First-principles data

GGA-PBE run on KCo4In2 (I4/mcm) finished: average volume per atom = 18.8 Å^3/atom
PET-OMAD-S (machine-learned potential) run on ordered Sn0.5Si2.5Ge2C (Pm, monoclinic) (remark: without LO-TO splitting) finished: top zone-centre optical mode = 829 cm-1
PET-MAD-S 1.6 (machine-learned potential) run on Sc3Ga2AlN6 (P3m1, trigonal) finished: average volume per atom = 12.7 Å^3/atom
GLLB-SC run on Sn2ZrS5Se (P3m1, trigonal), at the lattice parameters of Sn2PtS5Se finished: hole effective mass mh* harmonically averaged over directions = 4.729 m0
MACE-MPA-0 (machine-learned potential) run on Li2Hf2O5 (P4/mmm) (remark: without LO-TO splitting) finished: top zone-centre optical mode = 782 cm-1
GGA-PBEsol run on LaSi2TaO8 (I-4m2, tetragonal) (remark: without LO-TO splitting) finished: top zone-centre optical mode = 1029 cm-1
SCAN run on ordered BaGeS1.5Se1.5 (C2/m, monoclinic) (remark: doubtful: it includes the strain energy of another functional's geometry) finished: formation energy = -0.94 eV/atom
GGA-PBE run on WCrRuB2 (Pnnm, orthorhombic) finished: formation energy = -0.37 eV/atom